## pristine Rh(111), Br atom (bonded to Ti, and to 3 Rh of the surface) of intact adsorbed TiBr4, at a coverage of 1.01/nm²
r2SCAN+rVV10 results
remark: partly dissociated, with a bond stretched by over 18%
d(Br–Ti): 2.86 Å
min. Br-Rh bond length (to surface): 2.58 Å
max. Br-Rh bond length (adsorbate-substrate): 3.01 Å
vertical position with respect to the top non-H surface atom prior to adsorption: 2.2 Å

## pristine W(110), Br atom (in Br2Ti; bonded to Ti, and to W of the surface; one of 2 alike) of reacted TiBr4 (split into Br2Ti (on W) and 2 × Br (on W)), at a coverage of 0.88/nm²
r2SCAN+rVV10 results
remark: other products may be lower
d(Br–Ti): 2.50 Å
adsorbate–substrate bond distance d(Br–W): 2.72 Å
vertical position with respect to the top non-H surface atom prior to adsorption: 2.8 Å